DFT results

| compound | space group | functional | remark | result |
|---|---|---|---|---|
| intermetallic Sc3Zn2Al4 | No. 12 | r²SCAN | - | interband ε2 (0.5 eV) 38; interband ε2 (0.75 eV) 31; interband ε2 (1 eV) 25; interband ε2 (1.25 eV) 23; interband ε2 (1.5 eV) 21; interband ε2 (2 eV) 16 |
| intermetallic Ta4Nb5W | No. 123 | r²SCAN | - | nearest neighbours (Nb–W) 2.81 Å; nearest neighbours (Ta–Nb) 2.85 Å |
| C11H11ClN4O2 | No. 9 | r2SCAN+rVV10 | - | hole mass (along b) 1.1 m_e; hole mass (at 6° from a) 39 m_e |
| BaAg2SnTe3Se | P1 | r2SCAN + SOC | - | valence spin splitting 59 meV; valence spin splitting coefficient α 0.66 eV Å; conduction spin splitting 39 meV; conduction spin splitting coefficient α 0.72 eV Å |
| BaFLiNb2O6 | No. 119 | r²SCAN | - | mean electron effective mass 0.58 m_e |
| CuCoMnO4 | C2221 | r2SCAN+U | - | electrons per atom (filled shells, Cu 3d) 9.2; band centre from the valence band top (filled shells, Cu 3d) -3.50 eV; electrons per atom (filled shells, Co 3d) 7.2; band centre from the valence band top (filled shells, Co 3d) -2.95 eV; electrons per atom (filled shells, Mn 3d) 4.8; band centre from the valence band top (filled shells, Mn 3d) -4.53 eV |
| Cu2VTe3 | C2/m | r²SCAN | - | volume 23.2 Å³/atom |
| intermetallic Fe5Co | No. 12 | r²SCAN | - | elastic constant (C44) 131 GPa; elastic constant (C55) 97.5 GPa; elastic constant (C66) 117 GPa; elastic constant (C15) -29.9 GPa; elastic constant (C25) 0.3 GPa; elastic constant (C35) 40.8 GPa |
| intermetallic MgZr2Pd3 | No. 123 | r²SCAN | metallic, and in good metals electrons carry most of the heat | bulk over shear modulus 4.55; longitudinal sound speed 4.30 km/s; transverse sound speed 1.77 km/s; mean sound speed 2.00 km/s; Debye temperature 229 K; minimum lattice thermal conductivity 0.64 W/(m K) |
| C14H19NO | No. 7 | r2SCAN+rVV10 | - | mean Bader charge (C) 0.07 e; mean Bader charge (H) 0.07 e; mean Bader charge (O) -1.20 e; mean Bader charge (N) -1.09 e |
| cesium iridium chloride Cs3IrCl7 | No. 127 | r2SCAN+rVV10 | - | nearest neighbours (Ir–Cl) 2.31 Å; nearest neighbours (Cs–Cl) 3.41 Å |
| barium gold bismuth iodide Ba6AuBi2I3 | No. 12 | r2SCAN+rVV10 | - | nearest neighbours (Ba–Au) 3.16 Å; nearest neighbours (Ba–Bi) 3.42 Å; nearest neighbours (Ba–I) 3.66 Å |